When the neutral point defect Tlᵢ in TlSbTeO₆ [P312] (27-atom cell, from the pure elements) is calculated with DFT-PBEsol, the formation energy E_f is 0.85 eV. We ran DFT-r2SCAN on the neutral point defect P_Ga (next to 4 As) in Ga₂Al₅PAs₆ [Cm] (28-atom cell, from the pure elements) and found that its formation energy E_f is 2.79 eV.